DFT results

At the r2SCAN+rVV10 level, Pb2K2S3 (space group I213) shows a theoretical least direct gap with spin-orbit coupling of 1.27 eV. At the r2SCAN+rVV10 level, PtGeS4 (space group P2/m) shows a theoretical least direct gap with spin-orbit coupling of 1.59 eV. According to r2SCAN+rVV10, Sn2Ba5P6 (space group Pbam) has a theoretical least direct gap with spin-orbit coupling of 0.42 eV.